Calculated properties

GaN, Cd-Sc pair ($\mathrm{Cd_{Ga}}$–$\mathrm{Sc_{Ga}}$), charge 0, spin 1/2, about Cs symmetry, nucleus: Ga with 4 N at 1.93 to 1.95 Å, 1.95 Å from the atom with the most spin, mean of 2 alike / HSE06 hybrid DFT (remark: the isotropic part lacks core polarization) / principal value of A(⁶⁹Ga) closest to zero: -83.2 MHz / intermediate-magnitude principal value of the ⁶⁹Ga hyperfine tensor: -86.5 MHz / largest-magnitude principal value of the ⁶⁹Ga hyperfine tensor: -86.9 MHz